First-principles data

GeSi3 in P-4m2 by r2SCAN → pressure coefficient dω/dp of the highest optical phonon 6.1 cm-1/GPa, mode Grüneisen parameter of the highest-frequency phonon 1.12, smallest Gruneisen parameter of phonon modes at 50 cm-1 and above -1.4, bulk modulus (K) 91 GPa
Mg2BN2Br in C2/c, at 300 K by r2SCAN → lattice thermal conductivity 4.4 W/mK, κ_lat without phonon-isotope scattering 4.5 W/mK, lattice thermal conductivity at a crystallite size of 100 nm 3.5 W/mK, phonon thermal diffusivity 2.3 mm²/s, isochoric heat capacity per unit volume 1.95 MJ/(m³ K), Cv-weighted anharmonic phonon linewidth as % of frequency 1.9
Ru2As3P in Pm by r2SCAN (remark: signs depend on the cell's orientation) → r11^el 0.77 pm/V, r21^el 0.20 pm/V, r23^el -0.56 pm/V, r31^el 0.13 pm/V, r33^el -0.36 pm/V, r62^el 0.16 pm/V
Bi2Zr6P in P-62m by PBEsol+SOC → phonon energy at 50% accumulation of the 77 K electrical resistivity 13 meV
CaCu5-type Pt5Sr by r2SCAN → peak center of the strongest Raman line 100 cm-1
AlSiSe in R-3m, at 300 K by r2SCAN+rVV10 → κ-weighted median phonon group velocity for transport along the least conductive direction 1.6 km/s, median lifetime of heat-carrying phonons along the direction of lowest thermal conductivity 80 ps
2H-MoSe2 in P63/mmc, at 600 K by r2SCAN+rVV10 → lattice thermal conductivity 16 W/mK, κ_lat without phonon-isotope scattering 17 W/mK, lattice thermal conductivity at a crystallite size of 100 nm 9.2 W/mK, phonon thermal diffusivity 8.2 mm²/s, isochoric heat capacity per unit volume 1.94 MJ/(m³ K), Cv-weighted anharmonic phonon linewidth as % of frequency 0.72
magnesium carbodiimide in R-3m by r2SCAN → temperature coefficient of the valence band edge at 300 K (fixed lattice) 0.38 meV/K, fixed-lattice zero-point renormalisation of the valence band edge 263 meV, VBM renormalization at 300 K without thermal expansion 323 meV
AgSbP2O8 in P-3 by r2SCAN (remark: has imaginary modes) → most negative phonon frequency -44 cm-1, highest phonon frequency ω_max 1266 cm-1
LaZnAl11O19 in P63mc by HSE06 → high-frequency dielectric constant 3.24, refractive index (RI) 1.80, optical anisotropy Δn 0.003, below-gap reflectance 0.081, electronic polarizability αe 30.4 Å³ per formula unit
Ti2HfN4 in Cmcm by HSE06+SOC → undoped Seebeck coefficient α at 300 K (scattering rate ∝ DOS) -40 μV K⁻¹, undoped Seebeck coefficient α at 600 K (scattering rate ∝ DOS) -54 μV K⁻¹, undoped Seebeck coefficient α at 900 K (scattering rate ∝ DOS) -56 μV K⁻¹
V2AgTlO6 in C2/c by r2SCAN → high-frequency dielectric constant 4.62, ε_ionic 6.41, refractive index (RI) 2.15, optical anisotropy Δn 0.139, below-gap reflectance 0.133, electronic polarizability αe 20.3 Å³ per formula unit